First-principles data

Calculations on the nickel cobalt sulfide Ni₃Co₃S₈ (R-3m) with r2SCAN yield a volume-normalized absorption cross section of a small nanosphere in water (400–700 nm) of 17 μm²/μm³ and a volume-normalized absorption cross section of a small nanosphere in water (700–1350 nm) of 5.6 μm²/μm³.